HSE06 predicts that a Zr atom (bonded to 2 H at 1.89 to 1.91 Å and 6 O at 2.06 to 2.42 Å; bonded to the added H; 1.5 Å into the orthorhombic Hf0.5Zr0.5O2 from the interface) at an O vacancy with added 2 H (charge 0; 0.9 Å into the orthorhombic Hf0.5Zr0.5O2 from the interface) in a stack of layer of (100)-oriented o-Hf0.5Zr0.5O2 with an amorphous SiO2 underlayer (remark: one small model of the interface; the alloy is an ordered stand-in) has an intrinsic-atomic-orbital (IAO) charge of Zr (ground state) of 1.44 e.